A (010)-oriented surface of tantalum niobium nitride Ta2NbN3 (Amm2) (8.8 Å film) was studied in DFT-PBEsol, where its electron work function equals 4.37 eV.
Within hybrid DFT (HSE06), a sheet of ScGe2SbSe5 (P3m1) (2 layers) (remark: doubtful: the step to a band edge, which was taken from another method's bands, may not hold here) is found to have an electron work function of 4.03 eV.
Within DFT (LDA), a (11-20)-oriented surface of intermetallic AgIn (P3m1) (9.4 Å film) is found to have an electron work function of 4.17 eV.
A (110)-oriented surface of intermetallic TiReFeCo (P4mm) (6.2 Å film) was studied in DFT (LDA), where its electron work function equals 4.92 eV.
Within DFT (LDA), a (100)-oriented surface of palladium tin germanide Pd2SnGe (Pmn2_1) (7.1 Å film) is found to have an electron work function of 4.71 eV.
Within DFT-PBEsol, a (100) film of TaMoGe2Si2 (about 8 Å thick (on the ordered crystal's own axes), with Ti for the outermost Ge) is found to have an electron work function of 3.47 eV.
A (001)-oriented surface of titanium platinum silicide TiPtSi (Pnma) (7.4 Å film) was studied in PW91, where its electron work function equals 3.99 eV.
Within DFT-PBE, a (110)-oriented surface of intermetallic CoTi (Pm-3m) (8.3 Å film) (remark: doubtful) is found to have an electron work function of 3.96 eV.
An atomically thin sheet of vanadium sulfide VS2 (P6_3/mmc) (2 layers) was studied in DFT (LDA) (remark: doubtful), where its electron work function equals 6.32 eV.
Within DFT (LDA), a (001)-oriented surface of CrB-type NiB (8.9 Å film) is found to have an electron work function of 5.51 eV.
A (001)-oriented surface of cobalt platinum silicide CoPtSi2 (P2_1) (14.1 Å film) was studied in DFT-PBE, where its electron work function equals 5.07 eV.
The (010) surface of NiSb2 (Pnnm) (9.4 Å film) was studied in DFT (r2SCAN), where its electron work function equals 4.67 eV.
A (100)-oriented surface of tantalum tungsten oxide TaWO4 (Cmmm) (10.5 Å film) was studied in DFT-PBE, where its electron work function equals 4.01 eV.
Within DFT (LDA), a (100)-oriented surface of titanium vanadium cobalt silicide TiVCo2Si2 (Pmn2_1) (7.2 Å film) is found to have an electron work function of 4.74 eV.
An Al_{Sn} center in a sheet of niobium tin sulfide NbSnS4 (16.7% Al) was studied in DFT (LDA), where its electron work function equals 5.94 eV.
As measured, WSi2 (I4/mmm) has a work function of 4.62 eV. A (110)-oriented surface of tetragonal WSi2 (4.6 Å film) was studied in DFT-PBE, where its electron work function equals 4.38 eV.